We ran r2SCAN meta-GGA on BaY3Pd (space group Pm-3m) and found that its density is 4.786 g cm⁻³, its average nearest-neighbor distance is 3.040 Å, its a is 5.616 Å and its average nearest-neighbor distance at the 2-coordinate Y site is 2.808 Å.
We ran r2SCAN+rVV10 on WTe2 (space group C2/m) and found that its density is 9.157 g cm⁻³, its average nearest-neighbor distance is 2.747 Å, its a is 14.84 Å, its b-axis length is 3.497 Å, its unit-cell parameter c is 6.288 Å and its β angle of the conventional unit cell is 102.7 °. When WTe2 (orthorhombic, Pmn21) is measured, the density is 9.43 g/cm³ (298 K).
We ran DFT (PBEsol) on Cu2SiS3 (space group Cmc21) and found that its density is 4.078 g cm⁻³, its average nearest-neighbor distance is 2.169 Å, its a is 10.82 Å, its b-axis length is 6.296 Å, its unit-cell parameter c is 6.007 Å and its average nearest-neighbor distance at the 4-coordinate Cu site is 2.265 Å. When Cu2SiS3 (Cmc21) is measured, the density is 3.81 g/cm³ (high-temperature form) and a = 3.684, c = 6.004 Å (high-temperature form, 298 K, on the paper's own axes).
When MgCd4TeS4 (space group Imm2) is calculated with r2SCAN meta-GGA, the density is 4.548 g cm⁻³, the average nearest-neighbor distance is 2.537 Å, the a is 4.238 Å, the b-axis length is 21.10 Å, the unit-cell parameter c is 5.958 Å and the avg. distance from Te to its 4 NNs is 2.773 Å.